Q: What does r2SCAN ΔSCF on r2SCAN+rVV10 geometries give for a surface Co atom (bonded to 9 Co, and to W of the adsorbate; level with the adsorbate-free surface's top heavy atom; one of 2 alike) beside the adsorbed product of the step W(CO)5* → W(CO)4* + CO* (earlier: W(CO)6 dissociates at its bond to CO) on bare (0001)-oriented cobalt surface (at a coverage of 1.19/nm²) (remark: its lab check passed, but had no case like this; the product may have lower forms; about the mean of a spin-split line)?
A: The Co 2p3/2 core-level shift with respect to the substrate line is 0.04 eV, the Co 2p3/2 initial-state shift vs. the substrate line is 0.02 eV and the relaxation contribution to the Co 2p3/2 chemical shift with respect to the substrate peak is 0.02 eV.